Computed values

With DFT-r2SCAN, we obtain for B9GeAl2Sb12 (#156) (middle pair) (remark: doubtful: the cells may differ in a second way, such as a distortion that only some of them made, so their differences needn't come from the stated change) a D(E) averaged from about 0.4 eV below to about 0.4 eV above EF of 0.152 states/eV per atom. Calculations on S substituting for C (next to 6 Hf) in Hf2Ta3C5 (C2/m) (1 in 15) with PW91 yield a D(E) averaged from about 0.4 eV below to about 0.4 eV above EF of 0.266 states/eV per atom. Calculations on Zr (Cmcm) with DFT-PBE yield a D(E) averaged from about 0.4 eV below to about 0.4 eV above EF of 1.119 states/eV per atom, an orientationally averaged unscreened plasma frequency of 3.955 eV and an orientation-averaged ρλ product of 13.70 10⁻¹⁶ Ω m². Calculations on B substituting for C in ZrNbCN (R3m) (25% B) with revTPSS yield a D(E) averaged from about 0.4 eV below to about 0.4 eV above EF of 0.326 states/eV per atom. Calculations on Hf5TiC6 (C2/m) with DFT-PBEsol yield a D(E) averaged from about 0.4 eV below to about 0.4 eV above EF of 0.152 states/eV per atom. Calculations on cubic Laves phase ZrZn2 with DFT-r2SCAN (remark: doubtful) yield a D(E) averaged from about 0.4 eV below to about 0.4 eV above EF of 0.927 states/eV per atom. With DFT-PBE, we obtain for S substituting for B in YB2C2 (P4/mbm) (1 in 16) a D(E) averaged from about 0.4 eV below to about 0.4 eV above EF of 0.182 states/eV per atom. With DFT-PBE, we obtain for Co2PtPdSi4 (#6) a D(E) averaged from about 0.4 eV below to about 0.4 eV above EF of 0.274 states/eV per atom. With MS2, we obtain for Pb at the Mo position (next to 4 Mo and 8 Ru) in Mo3Ru5 (#25) (under +3% of biaxial strain in the (001) plane ({10-10} on the underlying hexagonal axes), 1 in 12) a D(E) averaged from about 0.4 eV below to about 0.4 eV above EF of 0.936 states/eV per atom. With DFT-PBEsol, we obtain for neutral Ta on the Nb site in TaNbC (#156) (27-atom cell) a D(E) averaged from about 0.4 eV below to about 0.4 eV above EF of 0.359 states/eV per atom. With DFT-r2SCAN, we obtain for Sr2RuHfO6 (#87) (remark: doubtful: the average over energy may be far from the value at the Fermi level itself, and can even change the other way) a D(E) averaged from about 0.4 eV below to about 0.4 eV above EF of 0.240 states/eV per atom and a spin polarization near the Fermi level of -99.16 %. Calculations on niobium(IV) selenide (NbSe2) (#194) with DFT (LDA) (remark: doubtful) yield a D(E) averaged from about 0.4 eV below to about 0.4 eV above EF of 0.706 states/eV per atom.